DFT results

We ran r2SCAN meta-GGA on Ni6Cd2TlSn2 (space group R-3m) and found that its modulus of rigidity is 33 GPa and its modulus of elasticity is 87 GPa.
When Pd3AsS5 (space group P212121) is calculated with r2SCAN meta-GGA, the modulus of rigidity is 31 GPa and the modulus of elasticity is 79 GPa.